Simulation summary

intermetallic Ta2Nb3Pd (space group Cmmm) / DFT-r2SCAN / K0 193 GPa